| crystal | symmetry | system | functional | remark | result |
|---|---|---|---|---|---|
| Mg-on-Ga substitution near the Si₃N₄/polar GaN interfaces | - | 0.9 Å into the GaN from interface 1, the Ga face, (0001), of GaN against Si3N4 | r2SCAN | one site in one model; shallow levels aren't counted | energetically favoured charge state with EF at the top of the GaN valence band 0.00 e; stable charge state at the CBM of GaN -1 e |
| bare W(110) | - | ordered monolayer of the carboxylic acid C13H23F3O2 (R-COOH → RCOO* + ½ H2, R = 12,12,12-trifluorododecyl) | r²SCAN+rVV10 on rev-vdW-DF2 geometries | not checked against measurements; a small difference, which magnifies errors; at one density or more, a carboxylate has bent over, and binds through its carbon too | grafting energy per additional molecule between grafting densities of 3.54 and 4.04 nm⁻² (negative = favourable) -2.1 eV; grafting energy per additional molecule between grafting densities of 4.04 and 4.72 nm⁻² (negative = favourable) -4.0 eV |
| monoclinic ZrO2 | P21/c | Si on Zr's site, neutral, Si relaxed off the site, 1e20 defects/cm³ | HSE06 (partly with r²SCAN force constants) + T-matrix and Boltzmann transport | the same calculation in r2SCAN missed its lab check; the host's anharmonic force constants fit less well than usual | avg. phonon-defect scattering rate (ΔIFC only, f = 1.5 THz) 4.6 ns⁻¹; avg. phonon-defect scattering rate (ΔIFC only, f = 2 THz) 19 ns⁻¹; avg. phonon-defect scattering rate (ΔIFC only, f = 3 THz) 160 ns⁻¹; avg. phonon-defect scattering rate (ΔIFC only, f = 4 THz) 150 ns⁻¹; avg. phonon-defect scattering rate (ΔIFC only, f = 6 THz) 170 ns⁻¹; avg. phonon-defect scattering rate (ΔIFC only, f = 8 THz) 190 ns⁻¹ |
| aqueous cleavage of the Si-O bond of Si(NH2)3-OSiH3 (a cluster model of silicon oxynitride) by HO2⁻ (keeping its O-O bond) | - | 3 further explicit waters, etchant at 1 mol/L, associative path | ωB97M-V/C-PCM//B3LYP-D4 | this method missed its lab check; probably overstates the barrier, as another protonated group would leave first | Δ‡G at 25 °C (greatest increase from the reactants or any preceding local minimum) 71.2 kJ/mol; log10 of the Eyring rate constant per bond (s⁻¹) at 25 °C and 1 M etchant 0.3 |